We ran transition-state theory on rev-vdW-DF2//r2SCAN+rVV10 on HfCl4 adsorbed on a full inhibitor layer of butyltrihydroxysilane (bound by Si(nBu)(OH)3 + H* → SiC4H11O2* + H2O; 2.8 per nm²) on amorphous SiO2 with 4.1 OH per nm² (1.45 nm² cell) (remark: not checked against measurements; one patch of a glass that a learned potential made; the slab has a lower form; with estimated vibrations) and found that its Arrhenius desorption activation energy of the intact molecule at 250 °C is 1.35 eV, its log10[k$_{des}$,mol (s⁻¹)] at 150 °C is 1.3, its log10[k$_{des}$,mol (s⁻¹)] at 250 °C is 4.4 and its log10[k$_{des}$,mol (s⁻¹)] at 350 °C is 6.5.